r²SCAN+U gives MnWO3 (space group R-3) a bulk modulus K of 163 GPa. DFT (r2SCAN) predicts that Y3RuGa3 (space group C2/m) has a bulk modulus K of 81 GPa. r²SCAN+U gives SrNi(CO3)2 (space group R-3) a bulk modulus K of 99 GPa. DFT (r2SCAN) gives SrScS$_2$F (space group P4/mmm) a bulk modulus K of 78 GPa. DFT (r2SCAN) predicts that ScP$_3$O$_9$ (space group Cc) has a bulk modulus K of 49 GPa. DFT (r2SCAN) predicts that CaIrN (space group P42/mmc) has a bulk modulus K of 120 GPa. DFT (r2SCAN) predicts that Ca2AuN (space group R3m) has a bulk modulus K of 61 GPa. r²SCAN+U gives CsNi$_2$F$_6$ (cesium nickel fluoride) (space group Fd$\bar{3}$m) a bulk modulus K of 69 GPa. DFT (r2SCAN) predicts that Sc$_2$InIrO$_8$ (scandium indium iridium oxide) (space group Cmmm) has a bulk modulus K of 178 GPa. DFT (r2SCAN) gives intermetallic Ti$_2$CrRh (space group P4/mmm) a bulk modulus K of 167 GPa. DFT (r2SCAN) predicts that Hf$_2$InSb$_3$ (hafnium indium antimonide) (space group P$\bar{4}$m2) has a bulk modulus K of 95 GPa. DFT (r2SCAN) gives Hf2Pd2Au2InAl (space group P-4m2) a bulk modulus K of 157 GPa.